DFT results

a-InGaZnO4 model prepared by cooling at 270 K/ps, In atom (bonded to 5 O; 3.99 Å from the defect) at an O vacancy (charge 0; the missing O was bonded to 2 In and 1 Zn; nearest metals Zn at 1.7 Å, In at 1.8 Å, In at 2.3 Å, Ga at 3.2 Å and Ga at 3.2 Å)
functional: LAK on r²SCAN geometries
remark: such values missed their lab check, which had only other elements; a learned potential made the glass
quadrupole coupling C_Q of ¹¹⁵In: 199 MHz